| Compound | Symmetry | Case | Method | Remark | Result |
|---|---|---|---|---|---|
| YScAl4 | F-43m | Zr replacing Sc, 1/8 substitution | vdW-DF3-opt1 | - | density of states within about 0.4 eV of the Fermi energy 0.547 states/eV per atom |
| TaMoCo4 | C2/m | neutral antisite Ta on the Co sublattice (site 3 of 3), 36 atoms per supercell | r2SCAN+rVV10 | - | density of states within about 0.4 eV of the Fermi energy 1.096 states/eV per atom; degree of spin polarisation around EF -15.79 %; net μ_spin per cell 39.74 μB; max. atomic spin moment ms 1.761 μB |
| ordered SrZn2Sn0.25Ge0.25Si1.5 | I-42m | - | PBEsol | - | density of states within about 0.4 eV of the Fermi energy 0.184 states/eV per atom; E_mix (ref. Sr2Zn4GeSi3 and Sr2Zn4SnSi3, both P-4m2) 0.983 meV per atom |
| YScSe2 | P-3m1 | neutral vacant Se site, 36 atoms per supercell | TM | - | density of states within about 0.4 eV of the Fermi energy 0.683 states/eV per atom |
| 1T-NbS2 | P-3m1 | Si substituting for S, 2.78% Si | r2SCAN+D3(BJ) | doubtful: the cells may differ in a second way, such as a distortion that only some of them made, so their differences needn't come from the stated change | density of states within about 0.4 eV of the Fermi energy 0.448 states/eV per atom |
| ordered Ta0.5Nb0.5MoP2 | P3m1 | neutral vacant P site (site 7 of 8), 48 atoms per supercell | MS0 | - | density of states within about 0.4 eV of the Fermi energy 0.454 states/eV per atom |
| Sc4Pt2PdCu | R-3m | neutral antisite Pd on the Pt sublattice, 32 atoms per supercell | PBEsol | - | density of states within about 0.4 eV of the Fermi energy 0.675 states/eV per atom |
| MoIr5Al4 | P4/mmm | neutral vacant Ir site (site 3 of 3), 40 atoms per supercell | r2SCAN | - | density of states within about 0.4 eV of the Fermi energy 0.244 states/eV per atom |
| La2Au3AgSi4 | P-4m2 | In replacing Au (5-fold site), 1/12 substitution | HSE06 | - | density of states within about 0.4 eV of the Fermi energy 0.246 states/eV per atom |
| BaPt4In6 | P-6m2 | Ga replacing In (12-fold site), 1/18 substitution | HISS | - | density of states within about 0.4 eV of the Fermi energy 0.264 states/eV per atom |
| Ir5Co9 | P3m1 | - | HSE06 | - | density of states within about 0.4 eV of the Fermi energy 0.359 states/eV per atom; degree of spin polarisation around EF -18.91 %; max. atomic spin moment ms 2.348 μB |
| Sc3In7 | P-1 | Hf replacing Sc (next to 10 In and 2 Sc), 1/9 substitution | r2SCAN+SOC | - | density of states within about 0.4 eV of the Fermi energy 0.471 states/eV per atom |
| Sc3CoIn2 | P4/mmm | neutral antisite In on the Co sublattice, 24 atoms per supercell | HSE06 | - | density of states within about 0.4 eV of the Fermi energy 0.364 states/eV per atom; degree of spin polarisation around EF 2.08 %; net μ_spin per cell 1.879 μB; max. atomic spin moment ms 1.892 μB |
| Ti2Zr2MoC5 | R3m | Sc substituting for Zr (site 1 of 2), 1 in 8 | r2SCAN | - | density of states within about 0.4 eV of the Fermi energy 0.226 states/eV per atom |
| Hf2NbTe6 | - | neutral Te vacancy (next to 3 Hf) in a sheet, 27-atom cell | HSE06 | - | density of states within about 0.4 eV of the Fermi energy 0.225 states/eV per atom |
| dicobalt boride | I4/mcm | Ta replacing Co, 1/16 substitution | HSE12s | doubtful: the cell isn't fully relaxed | density of states within about 0.4 eV of the Fermi energy 0.188 states/eV per atom; degree of spin polarisation around EF -0.71 %; net μ_spin per cell 29.34 μB; max. atomic spin moment ms 2.345 μB |